Simulation summary

According to DFT-r2SCAN, monoclinic MgVN2(111) (#13) (outermost layer MgVN2, subsurface MgVN2) has a local magnetic moment of the topmost V atoms of 0.16 μB.

According to r2SCAN with HSE06 band edges, C on O's site in beta-Sr2SiO4 (P21/c) (site 4e at 0.35 0.23 0.82, in the growth that favours it most) (remark: further charges may be stable) has a formation energy at the VBM for charge state +4 of -5.38 eV, a formation energy at the VBM for charge state +3 of -3.23 eV, a formation energy at the VBM for charge state +2 of -1.36 eV, a formation energy at the VBM for charge state +1 of 1.24 eV, a formation energy at the VBM for charge state 0 of 3.50 eV and a formation energy at the VBM for charge state -1 of 7.06 eV.